O vacancy occupied by a single H atom in amorphous In-Sn-Zn-O (In:Sn:Zn = 1:1:1), Fermi level at the conduction-band minimum, relative to ½O₂ and ½H₂ by HSE06 hybrid DFT (remark: a learned potential made the glass; not checked against measurements; some of its traps are shallow in r2SCAN, and may ionise in a larger cell; at some sites another trap is over 1 eV lower) → standard deviation of the formation energy over sites, charge state -1 0.85 eV
V_O in amorphous In-W-Zn-O (In:W:Zn = 3:1:2 at. ratio), EF = E_CBM, μ = ½E(O₂) by HSE06 hybrid DFT (remark: a learned potential made the glass; not checked against measurements; single trapped electrons weren't searched, and may be lower in hybrids) → standard deviation of the formation energy over sites, charge state +2 0.50 eV